Calculated properties

When RhCl(PF3)2 adsorbed on the Al/Rh-terminated RhAl(110) surface is calculated with detailed balance with unit sticking on RPBE//rev-vdW-DF2 (remark: the same calculation in rev-vdW-DF2 missed its lab check on binding energies; some starts fell apart, so it may be short-lived), the log10 of the thermal desorption rate constant k_des in s⁻¹ at 200 °C is 1.8, the log10 of the thermal desorption rate constant k_des in s⁻¹ at 300 °C is 4.5 and the log10 of the thermal desorption rate constant k_des in s⁻¹ at 400 °C is 6.4.
We ran r²SCAN ΔSCF on r²SCAN+rVV10 geometries on a surface O atom (bonded to H and Si, and to Zr of the adsorbate; level with the adsorbate-free surface's top heavy atom) beside the adsorbed product of the step Zr-O-H* + Hf(NMe2)4 → Zr-O-Hf(NMe2)3* + HNMe2 (earlier: ZrCl4 binds at O-H and loses Cl as HCl, then H2O replaces the grafted group's Cl with OH, releasing HCl (three times)) on α-cristobalite SiO2(101) with 4.9 single silanols per nm² (coverage 0.61 per nm²) (remark: its lab check passed, but had no case like this; the product may have lower forms) and found that its E_B(O 1s) (adsorbate-free surface E_vac = 0, calibrated to one experimental line) is 539.38 eV, its XPS chemical shift of O 1s from the substrate component is 1.41 eV, its O 1s XPS shift due to initial-state effects, measured from the substrate's own peak is 1.26 eV and its O 1s final-state shift vs. the substrate line is 0.15 eV.